At the AM05 level, orthorhombic ZrAu3 (Pmmn) shows an electronic DOS in a window of about ±0.2 eV centered on the Fermi energy of 0.503 states/eV per atom.

According to PET-MAD-S 1.6 (machine-learned potential), Hf5Cd4Al (P4/mmm) (+0.5% biaxial strain in the (001) plane) has an average volume per atom of 20.2 Å³/atom.

According to LAK, Sb4GaAs5 (I-4) (remark: doubtful: it includes the strain energy of another functional's geometry) has a formation energy from the elements of 0.12 eV atom⁻¹.

At the HISS level, hexagonal Ni7Ge (P-6m2) (+3.6% biaxial strain in the (0001) plane) shows an electronic DOS in a window of about ±0.2 eV centered on the Fermi energy of 0.340 states/eV per atom, a spin polarization around the Fermi energy of -33.89 %, a largest on-site spin moment of 0.959 μ_B, an energy difference ΔE with respect to the unstrained lattice of 44.18 meV/atom and a ⟨σ_∥⟩ (tension positive) of 9.322 GPa.

According to rVV10, tetragonal VTaMoMn (P42/mmc) has an electronic DOS in a window of about ±0.2 eV centered on the Fermi energy of 0.688 states/eV per atom.

At the SOGGA level, cubic La3RuSi (Pm-3m) shows a formation energy from the elements of -0.11 eV atom⁻¹.

According to r²SCAN, In4AlP3Bi2 (I-4m2) has a formation energy from the elements of -0.19 eV atom⁻¹.

According to PBEsol, tetragonal Sc5SbBi4 (I4/m) has an average volume per atom of 25.9 Å³/atom.

At the PBEsol level, monoclinic ZrTi2PdNi3P4 (Pm) (+3% biaxial strain in the (001) plane, other dimensions held) shows an electronic DOS in a window of about ±0.4 eV centered on the Fermi energy of 0.480 states/eV per atom, an energy difference ΔE with respect to the unstrained lattice of 26.95 meV/atom and a ⟨σ_∥⟩ (tension positive) of 9.829 GPa.

At the MACE-MPA-0 (machine-learned potential) level, monoclinic Ta5NbS8 (Pm) shows an average volume per atom of 19.3 Å³/atom.

At the PBEsol+D3(BJ) level, monoclinic C8H20AsLiO4 (C2/c) (at 12 GPa) shows a net magnetization of 0.06 μB/atom.

At the LDA+SOC level, trigonal Y2S3 (P-3m1) shows a VRH shear modulus G of 20.38 GPa, a VRH Young's modulus of 56.19 GPa, an elastic stiffness c11 of 105.8 GPa, an elastic stiffness c12 of 71.80 GPa and an elastic stiffness c13 of 63.63 GPa.

At the HSE06 level, orthorhombic BaSrMg2In6 (C222) (-3% biaxial strain in the (001) plane) shows an electronic DOS in a window of about ±0.2 eV centered on the Fermi energy of 0.269 states/eV per atom, an energy difference ΔE with respect to the unstrained lattice of 15.29 meV/atom and a ⟨σ_∥⟩ (tension positive) of -2.989 GPa.

According to r2SCAN+D3(BJ)-ATM, triclinic ZrTa3Pt2Ge4 (P-1) (remark: doubtful: it includes the strain energy of another functional's geometry) has a ΔE relative to the Cm configuration of -7.756 meV/atom.

At the r²SCAN level, Ti2Sn (P63/mmc) (+2.4% biaxial strain in the (10-10) plane, other dimensions held) shows an electronic DOS in a window of about ±0.2 eV centered on the Fermi energy of 0.544 states/eV per atom, an energy difference ΔE with respect to the unstrained lattice of 17.71 meV/atom and a ⟨σ_∥⟩ (tension positive) of 6.092 GPa.

At the HSE06+BSE level, LiSc2NbO6 (R3) shows an E_B of the lowest-lying direct exciton of 1.144 eV, a lowest dipole-allowed exciton energy of 4.694 eV, an energy at which optical absorption first reaches 10 per micrometre of 4.621 eV, an optical reflectivity at a wavelength of 589 nm of 14.04 % and a real part of the complex refractive index at 589 nm of 2.199.

At the MACE-MPA-0 (machine-learned potential) level, monoclinic Y4Au4SiGe3 (Cm) (+2.4% biaxial strain in the (010) plane) shows an energy difference ΔE with respect to the unstrained lattice of 10.07 meV/atom and a ⟨σ_∥⟩ (tension positive) of 3.072 GPa.

At the r²SCAN level, orthorhombic WMn2InB4 (Pmmm) shows an electronic DOS in a window of about ±0.2 eV centered on the Fermi energy of 0.400 states/eV per atom, a spin polarization around the Fermi energy of -40.86 % and a largest on-site spin moment of 2.268 μ_B.

According to HSE06+D3, monoclinic C5FeO5 (C2/c) (at 0.5 GPa) has an electron effective mass of 2.96 m_e.

At the PBEsol level, rhombohedral SrReF6 (R-3) shows a largest on-site spin moment of 2.349 μ_B.

At the MS2 level, hexagonal ZnSe (P63/mmc) (remark: doubtful: it includes the strain energy of another functional's geometry) shows an energy relative to the P63mc (form 1) phase of 302.3 meV/atom.

According to r²SCAN, Zn6Si2NF (Fm-3m) has an average volume per atom of 14.6 Å³/atom.

At the PBEsol level, monoclinic Cu2CdSiS3Se (Cm) shows a polycrystalline transverse sound velocity of 2.475 km s⁻¹ and a Debye characteristic temperature from elastic data of 307.3 K.

According to TASK, tetragonal MgAu2SiTe4 (I-42m) has an electron effective mass of 0.10 m_e.